Computed values

According to PBEsol, polar orthorhombic (Pca21) Hf0.5Zr0.5O2 with W on 6.25% of the cation sites and compensating vacancies on 3.12% of the cation sites (stress-free, one quasi-random Zr15Hf14W2O64 cell, uniform polarization reversal with the polar and spacer layers swapping roles) (remark: not checked against measurements) has a total energy change on polarization reversal with the dopant configuration frozen of 9.0 meV per formula unit and a c-axis spontaneous polarization, half the polarization change on switching of 56.7 μC/cm².

At the HSE06 on r²SCAN+rVV10 geometries level, layered hexagonal (held flat) GaN with La on 8.33% of the cation sites (clamped to the wurtzite phase's (0001) plane at 0% biaxial strain, one quasi-random Ga44La4N48 cell) (remark: not checked against measurements) shows an energy difference from the wurtzite film, E − E<sub>film</sub>(wurtzite) of 500.3 meV per formula unit.

At the PBE0-D3(BJ)//ωB97X-D3(BJ) level, the gas-phase dissociative electron attachment e⁻ + AlCl2(OEt) → AlCl(OEt) + Cl⁻ (remark: not checked against measurements) shows a thermodynamic threshold (T = 0 K) of 1.38 eV.

At the PBEsol on r²SCAN+rVV10 geometries level, F_O at the 180° (11-20) DW in R3c-LiNbO<sub>3</sub> (for the Y wall, with a charge-+1 defect at (0.625, 0.875, 0.25) in rhombohedral coordinates of the non-polar parent and a wall defect density of 1 per 82 Å²) (remark: not checked against measurements) shows a total barrier to moving the same area of domain wall with no defect present of 0.172 eV.